DFT results

* La3LuAu4O4 (I4mm): optPBE-vdW calculated electronic band gap 0.30 eV
* B4N2PAs (R3m), +2.4% uniaxial strain along [11-20]: r²SCAN total energy per atom referenced to zero strain 4.408 meV atom⁻¹, σ (uniaxial, tension positive) 6.324 GPa
* SiGeCl4 (Pmn21), +3% biaxial strain in the (100) plane: r²SCAN calculated minimum direct energy gap 2.307 eV
* Sn2CGe (P63mc): HSE06 average volume per atom 21.8 Å³/atom
* LiLaOS (P4/nmm): GGA-PBEsol (remark: without LO-TO splitting) highest-frequency Γ mode without LO–TO splitting 511 1/cm
* NbRuPtCu (Pmmm): r²SCAN calculated electronic band gap 0.00 eV
* ScTiNi$_4$Al$_2$ (P4/mmm), on the lattice of ScTiCu4Al2: GGA-PBEsol room-temperature resistivity 33.6 micro-ohm cm
* Sr$_2$AuBiO$_6$ (C2/m), -0.8% biaxial strain in the (010) plane: optB86b-vdW calculated minimum direct energy gap 1.589 eV
* Lu$_2$InSn$_3$O$_6$ (C2/m), -3% biaxial strain in the (010) plane: r²SCAN lattice parameter a 5.600 Å, b-axis lattice constant 10.28 Å, lattice parameter c 6.849 Å, density ρ 8.029 g/cm^3, mean NN distance 2.187 Å, shortest bond length from O to its first coordination sphere 2.147 Å
* Ni$_2$Ga$_2$Sn (P$\bar{3}$m1), -1.5% biaxial strain in the (0001) plane: CHGNet 0.3.0 (machine-learned potential) lowest zone-center optical phonon frequency (negative if imaginary) -28.92 1/cm
* Fr$_2$MoAgI$_6$ (Fm$\bar{3}$m): r²SCAN lowest zone-center optical phonon frequency (negative if imaginary) 15.06 1/cm
* Zn2SnSiAs4 (I-42m), -1.6% biaxial strain in the (001) plane: HSE06 calculated electronic band gap 0.81 eV
* LiLa$_2$NbO$_6$ (P2$_1$/c): GGA-PBEsol calculated minimum direct energy gap 3.542 eV
* MoWO3 (R3c): MS2 (remark: doubtful: it includes the strain energy of another functional's geometry) energy relative to the composition-weighted average of Mo$_2$O$_3$ and W$_2$O$_3$ in their R$\bar{3}$c forms -11.24 meV atom⁻¹
* AgSc$_2$Au (Fm$\bar{3}$m): HSE06 near-Fermi-level density of states (DOS, window half-width ≈ 0.2 eV) 0.518 states/eV per atom, mean magnitude of the group velocity on the Fermi surface 6.333 10⁵ m/s
* Sc5CuS8 (F-43m): r²SCAN m$_e$* 0.63 m_e